Calculated properties

At the r²SCAN+rVV10 level, BaSbSe2F (P-1, #2) shows an average volume of barium atoms by Bader partitioning of 24.5 Å3, an average volume of antimony atoms by Bader partitioning of 27.8 Å3, an average volume of selenium atoms by Bader partitioning of 34.3 Å3 and an average volume of fluorine atoms by Bader partitioning of 14.4 Å3.
At the DFT (r2SCAN) level, SrIr2Ga2B (P4/mmm, #123) shows a bare conduction-electron plasma energy Ep of 3.47 eV, an unscreened plasma energy (minimum over polarisation directions) of 3.35 eV, a lowest volume plasmon energy Ep of 14.95 eV, a solar absorptance of an opaque sample of 55 %, a visible light transmittance of a 10 nm film of 35 % and a spectral width of the hyperbolic regime of 0.00 eV.
At the hybrid DFT (HSE06) level, Cs2BaPu3O12 (P-1, #2) shows a calculated minimum vertical gap between the valence and conduction bands of 2.74 eV.
At the DFT (r2SCAN) level, Ni2Cu2Zn3 (Cmmm, #65) shows an interband ε2 at 3 eV of 9.3 and an interband ε2 at 5 eV of 8.2.
At the hybrid DFT (HSE06) level, Ho2OSeF2 (P63/m) (remark: 4f levels left out) shows a calculated minimum vertical gap between the valence and conduction bands of 3.90 eV.
At the DFT (r2SCAN) level, MnIrPtAl (I-4m2, #119) shows a volume of 14.1 Å^3/atom.
According to DFT (r2SCAN), LiGdOS (P4/nmm, #129) has an E_f of -2.66 eV per atom.
At the r²SCAN+U level, Li2NiMnTi2O8 (C2/m, #12) shows a conduction-band effective mass of 2.00 mₑ.
At the DFT (r2SCAN) level, Rh2PdPt3 (P4/mmm) shows a plasma energy ħω_p of 6.43 eV, a Fermi velocity vF (rms) of 4.15 ×10⁵ m/s, a ρλ of 5.50 ×10⁻¹⁶ Ω m², an ωp,min of 5.70 eV, a maximum plasma frequency of 6.77 eV and an electrical resistivity times electron mean free path (ρ·λ) for transport along the best axis of 4.77 ×10⁻¹⁶ Ω m².
According to DFT (r2SCAN), SrCd4O5 (I4/m, #87) has a conduction-band effective mass of 0.22 mₑ.
At the DFT (r2SCAN) level, Li3AlH6 (R-3, #148) shows an Al 3p orbital occupancy per atom of 2.1, a band center ε_3p − E_VBM of occupied Al states of -3.32 eV, a H 1s orbital occupancy per atom of 1.4 and a band center ε_1s − E_VBM of occupied H states of -2.54 eV.
According to DFT (r2SCAN), SrPd2In2 (P4/nmm, #129) has a volume-normalized absorption cross section of a small nanosphere in water (400–700 nm) of 37 μm²/μm³ and a volume-normalized absorption cross section of a small nanosphere in water (700–1350 nm) of 3.9 μm²/μm³.
According to DFT (r2SCAN), La2Pt4In3Sn (P-4m2, #115) has a calculated band gap including spin-orbit coupling of 0.00 eV.
According to DFT (r2SCAN), Rh2FeSi (P4/mmm, #123) has an average volume of rhodium atoms by Bader partitioning of 16.0 Å3, an average volume of iron atoms by Bader partitioning of 11.3 Å3 and an average volume of silicon atoms by Bader partitioning of 8.6 Å3.
According to DFT (r2SCAN), Am7O12 (R-3) has a calculated VBM-to-CBM gap of the insulating spin channel of 4.40 eV.
At the hybrid DFT (HSE06) level, double perovskite Sr2CuWO6 shows a calculated minimum vertical gap between the valence and conduction bands of 3.74 eV and a calculated band gap including spin-orbit coupling of 3.67 eV.